First-principles data

With r²SCAN+rVV10, we obtain for a wurtzite Al<sub>0.67</sub>Sc<sub>0.33</sub>N(0001) thin film sandwiched between VN(001) electrodes under short-circuit conditions (8 cation layers thick, ordered alloy with zigzag minority-cation chains, rocksalt VN strained to match the film, abrupt interfaces, single domain, layers numbered from the interface the polarization points away from) (remark: not checked against measurements) a mean Bader charge per cation in cation plane 1 of 2.22 e, a mean Bader charge per cation in cation plane 2 of 2.23 e, a mean Bader charge per cation in cation plane 3 of 2.23 e, a mean Bader charge per cation in cation plane 4 of 2.23 e, a mean Bader charge per cation in cation plane 5 of 2.23 e and a mean Bader charge per cation in cation plane 6 of 2.23 e. Calculations on the V(001)/P4mm-KNbO<sub>3</sub>(001)/V(001) junction in short circuit (16 cation planes thick, ending in NbO2 below and KO above, bcc V strained to fit the film, abrupt single-domain model, polarized away from the top interface, planes counted from the interface that the polarization points away from) with r²SCAN+rVV10 (remark: not checked against measurements; the electrode is strained by up to 5.8%) yield a mean Bader charge per cation in cation plane 1 of 0.78 e, a mean Bader charge per cation in cation plane 2 of 2.78 e, a mean Bader charge per cation in cation plane 3 of 0.83 e, a mean Bader charge per cation in cation plane 4 of 2.82 e, a mean Bader charge per cation in cation plane 5 of 0.83 e and a mean Bader charge per cation in cation plane 6 of 2.83 e.